Calculated properties

With r2SCAN on HSE06 geometries, we obtain for antisite C on the Si sublattice complexed with vanadium incorporated on the Si sublattice in 4H-SiC (4H polytype, charge 0, spin 1/2, on the quasi-cubic site of Si and the quasi-cubic site of Si, about C1 symmetry, nucleus: C with 4 C at 1.62 to 1.67 Å, part of the defect, 3.07 Å from the atom with the most spin) (remark: in a test radical the isotropic part was over 25% off the all-electron value) an isotropic ¹³C hyperfine coupling constant of 35.4 MHz and a b(¹³C) (where A∥ = a + 2b) of 1.99 MHz.
With DD-PBE0 on HSE06 geometries, we obtain for As at a substitutional site complexed with interstitial C (As_C–C_i) in cubic diamond (C) (charge 0, spin 1/2, about Cs symmetry, nucleus: C with 4 C at 1.38 to 1.55 Å, 1.38 Å from the atom with the most spin) (remark: its atoms moved far from the named sites) an isotropic ¹³C hyperfine coupling constant of -22.6 MHz, a b(¹³C) (where A∥ = a + 2b) of -1.80 MHz and an integrated spin magnetization in the atom's Voronoi volume of 0.004 electrons.